Calculated properties

## reaction of HCl with Al(NH₂)₂(NH₃)–NHAl(NH₂)₂(NH₃) (model compound for AlN) that cleaves the Al–N linkage in aqueous solution, extra explicit H2O: 3, etchant: 1 mol/L, preassociated, pathway: direct, no adduct
ωB97M-V/C-PCM//B3LYP-D4 results
remark: this method missed its lab check; the change with temperature is unreliable; the metal has fewer neighbors than in many solids, so may react far more easily than its film; the metal may hold too few waters; ωB97M-V's barriers on metals are below measured ones; forms with a further bridge, which can be much lower, were left out
log₁₀(k_TST/s⁻¹) per bond (80 °C, [preassociated etchant] = 1 M): -2.7

## α-Al₂O₃, (C_{O}–Zr_{Al}) defect complex, charge 0, spin 1/2, about C1 symmetry, nucleus: C with 3 Al at 1.92 to 2.01 Å and 1 Zr at 2.04 Å, part of the defect and with the most spin
PBEsol on HSE06 geometries results
isotropic ¹³C hyperfine coupling constant: 49.2 MHz
dipolar ¹³C hyperfine coupling constant T (A∥ = a_iso + 2T): 61.4 MHz
net spin within the atom's Voronoi cell: 0.690 electrons

## amorphous InGaZnO_x (In/Ga/Zn molar ratio 2/1/3), O atom (neighbours Ga at 1.90 Å (which has 4 O), Zn at 2.00 Å (4 O), Zn at 2.08 Å (4 O), In at 2.45 Å (6 O), Zn at 2.50 Å (5 O)), melt-quench model no. 4, without defects, 1 eV smearing, energy calibration from the experimental ZnO peak position
LAK with a full core hole on r²SCAN geometries results
remark: such values missed their lab check; a learned potential made the glass
photon energy at which the O K-edge absorption cross section first reaches 0.25 Mb: 532.37 eV
normalized first moment of the O K-edge XAS spectrum over 528–548 eV: 538.08 eV
energy of the 1st of 2 peaks in the oxygen K-edge X-ray absorption spectrum: 534.7 eV
O K-edge XAS peak position (peak 2 of 2): 537.2 eV

## In-Ga-O in the amorphous phase (In:Ga at. ratio 2:1), In atom (with a share of the trapped electrons; neighbours O at 2.20, 2.20, 2.26, 2.27 and 2.42 Å; nearest metal In at 2.84 Å; 3.72 Å from the defect) at interstitial H (charge -1; as a hydroxyl; nearest metals In at 2.5 Å, In at 2.6 Å, In at 2.7 Å, Ga at 2.8 Å and Ga at 3.1 Å)
r2SCAN results
remark: not checked against measurements; a learned potential made the glass; metals trap two of the electrons, and in HSE06 such forms are almost never as stable as charge +1; includes a lasting rearrangement of the glass; without the cell's charged background, about 0.2 eV higher per unit of positive charge; with the core hole its sign may differ
In 1s binding energy shift in the initial-state approximation, relative to the In mean in the pristine film: 0.41 eV
initial-state In 1s core-level shift (CLS) from the same atom's binding energy in the pristine structure: 0.70 eV

## bare monoclinic-phase HfO₂ (1̄11) substrate, F atom (in F4Ta; bonded to Ta, and to Hf of the surface; F-Ta 2.00 Å, F-surface Hf 2.20 Å) of reacted TaF5 (split into F4Ta (on Hf and O) and F (on Hf)), coverage 0.76 × 10¹⁴ cm⁻²
HSE06 ΔSCF on r²SCAN+rVV10 geometries results
remark: not checked against measurements; other products may be lower
F 1s core-electron binding-energy shift relative to molecular TaF₅ in the gas phase, F bound to Ta, mean over 5 atoms: -2.41 eV

## loss of one F atom from adsorbed SiHF₃ to the Pt(111) surface, leaving SiHF₂* and F*
harmonic transition-state theory on RPBE//rev-vdW-DF2 results
remark: it probably has a faster way to split; DFT didn't follow the whole path; the reactant is unbound in this method, so this means little
log₁₀ of the forward rate constant k_f (s⁻¹) at 200 °C: -3.9
log₁₀ of the forward rate constant k_f (s⁻¹) at 300 °C: -1.2
log₁₀ of the forward rate constant k_f (s⁻¹) at 400 °C: 0.6

## gas-phase dissociation Co(CO)2(NO)(SMe2) → Co(CO)2(SMe2) + NO
r²SCAN-D4//ωB97X-D3(BJ) results
remark: not checked against measurements
energy required to break the bond at T = 0 K: 2.52 eV

## NiAl (Pm3̄m, cubic), randomly placed Mo atoms on Ni sites, 6.1 defects per 100 lattice sites, i.e. 12% of the Ni sublattice
PBEsol results
D_calc: 6.16 g/cm³
relative volume difference from the pristine crystal with the same number of sites (uncertain by 0.5 percentage points or more): 4.3 %

## the gas-phase protolysis MoHCp2I + HI → MoCp2I2 + H2
transition-state theory with Eckart tunneling on ωB97M-V//ωB97X-D3(BJ) results
remark: this method missed its lab check on rates
log10 of the per-collision reaction probability at 100 °C in the high-pressure limit: -17.8
log10 of the per-collision reaction probability at 200 °C in the high-pressure limit: -14.8
log10 of the per-collision reaction probability at 300 °C in the high-pressure limit: -12.8
log10 of the per-collision reaction probability at 400 °C in the high-pressure limit: -11.4

## pristine bixbyite-type In₂O₃(111), C atom (bonded to H, N and C; one of 2 alike) of intact adsorbed pyridine, coverage 0.56 × 10¹⁴ cm⁻²
r²SCAN on r²SCAN+rVV10 geometries results
Bader atomic charge q(C) in the electronic ground state: 0.46 e
initial-state ΔBE(C 1s) range across like atoms (max − min): 0.11 eV

## 4H-SiC(0001) slab whose top-layer Si atoms are each capped with a single H, etch step (*C)3Si• + COF2(g) → (*C)3SiF + COF(g) (the dangling bond taking F from COF2), periodic slab with a lateral area of 0.98 nm²
r²SCAN+rVV10 results
remark: this method missed its lab check on barriers; on the hexagonally stacked one of this polytype's two terraces; semilocal DFT tends to lower or remove radicals' barriers
energy barrier from the adsorbed reactants to the transition state: 0.91 eV
transition-state energy relative to the separated reactants: 0.75 eV
transition-state energy relative to the adsorbed products: 2.26 eV
largest forward energy span between any two states of the reaction profile, including desorption: 0.91 eV

## Si(111), with one OH on each top Si atom, after replacing 2.6 OH per nm² by F, 1.15 nm² cell
r²SCAN+rVV10 results
mean Bader charge of added F bonded to 1 Si: -0.88 e
average F–Si bond length of added F bonded to 1 Si: 1.617 angstrom

## Pca2₁ ZrO₂ with 6.25% Sn on the cation sites, film orientation (111), biaxial strain -2%, alloy model: one Zr₃₀Sn₂O₆₄ SQS, domain state: single, tensor axes: 1 = long axis, 3 = P direction from the fluorite reference
r²SCAN+rVV10 results
remark: not checked against measurements
elastic tensor component C44: 91 GPa
elastic tensor component C55: 97 GPa
elastic tensor component C66: 136 GPa

## Pb-substituted perovskite BaTiO₃ (1 Pb on Ba sites per 8 formula units), at equilibrium lattice parameters
HSE06 on r²SCAN+rVV10 geometries results
remark: not checked against measurements
relative energy ΔE referenced to 0.875 perovskite BaTiO₃ and 0.125 perovskite PbTiO₃: 17.4 meV per formula unit

## ZrO₂:Al,Cl (P21/c monoclinic) with 6.25% cation-site Al and 3.12% anion-site Cl, stress-free, Zr₃₀Al₂O₆₂Cl₂ SQS supercell, one configuration
PBEsol results
remark: not checked against measurements
energy referenced to the polar Pca21 structure: -45.7 meV per formula unit

## OsAl (Pm3̄m, cubic), free-standing 1.12 nm thick (111) film, 13 atomic planes thick, aluminum outermost on each side
r2SCAN results
electronic density of states at the Fermi energy, N(E_F): 0.750 states/(eV atom)